First-principles data

Q: What does rev-vdW-DF2 give for Ti(NH2)(HI)I2 on the mixed nitrogen/titanium-terminated TiN (100) surface (remark: a bond is so stretched that an adsorbate may be little more than its pieces; some starts fell apart, so it may be short-lived)?
A: The shortest bond from adsorbate Ti to surface N is 1.95 Å, the shortest bond from adsorbate Ti to surface Ti is 2.91 Å, the shortest bond from adsorbate I to surface Ti is 3.02 Å, the shortest bond from adsorbate N to surface Ti is 2.16 Å, the I-H bond length within the adsorbate is 1.66 Å and the Ti-I bond length within the adsorbate is 2.72 Å.

Task: estimate the r2SCAN+rVV10 result for TiBr4(ads) on β-Si3N4(0001), surface termination 6.0 NH2/nm² + 6.0 NH/nm² (associative (non-dissociative) adsorption at 0.67 nm⁻²).
Answer: shortest bond from adsorbate Ti to surface N 2.10 Å, shortest hydrogen bond (N-H···Br, from the surface's H to the acceptor) 2.56 Å and largest change in Br-Ti bond length on adsorption 0.154 Å